Computed values

- clean Si(001)-2×1 with rebonded SB steps, reaction C2H2(g) → C2H2* (addition to dangling bonds; one C atom bonds to each site) at two neighbouring rebonded atoms at a step's foot (bare Si and bare Si), 4.73 nm² cell: RPBE//r2SCAN+rVV10 (remark: r2SCAN+rVV10 missed its lab check on barriers; a barrierless path may exist; a higher saddle may lie on the way; a lower path may exist; a structure isn't fully relaxed; its electronic state is in doubt; the saddle may be that of another motion; the steps were kept buckled, though a level form with spins is lower in some methods; the surface has already gained unpaired spins) E_a (relative to the adsorbed state) 2.09 eV
- amorphous SnO2, reaction Sn-O + NH3 → Sn-NH2 + H-O of one molecule with one Sn-O bond, at one 2.07 Å bond picked as typical, with the attacked Sn bonded to 5 O, and the leaving O to 3 Sn at angles of 113° and 128° to the bond, in the product: r2SCAN+rVV10 (remark: a learned potential made the glass; other bonds change too; the attacked bond doesn't fully break) distance of the departing oxygen atom from the attacked tin atom 2.00 Å, internuclear distance r between the attacked tin and the nitrogen of the attacking molecule 2.25 Å, separation between the incoming molecule's N and the transferred H 2.40 Å, O···H distance (leaving atom to transferred atom) 1.02 Å